Calculated properties

formula  space group  case  method  ²⁷Al quadrupolar coupling constant [MHz]  atomic spin population (Voronoi partitioning) [electrons]
alpha-Al2O3  R-3c  Ca on Al's site next to La on Al's site, charge 0, spin 1/2, about C1 symmetry, nucleus: Al with 6 O at 1.80 to 1.99 Å, 1.96 Å from the atom with the most spin  DD-PBE0 on HSE06 geometries  3.96  -0.009
w-aluminium nitride  -  Si–Ti defect pair (Si_Al–Ti_Al), charge 0, spin 1, about C1 symmetry, nucleus: Al with 4 N at 1.84 to 1.90 Å, 3.16 Å from the atom with the most spin  DD-PBE0 on HSE06 geometries  -3.64  0.009